Computed values

crystal  space group  method  result
monoclinic C₂₀H₁₀O₂  C2/c  r2SCAN+rVV10  field gradient Vzz (O) 16.9 ×10²¹ V/m²; field gradient's asymmetry (O) 0.49; quadrupole coupling size (O) 10.5 MHz; highest NQR line (O) 3.01 MHz
orthorhombic CaB₂S₄  Pbcn  r2SCAN  energy above hull 55 meV/atom; cohesive energy 4.76 eV/atom; density 2.20 g/cm³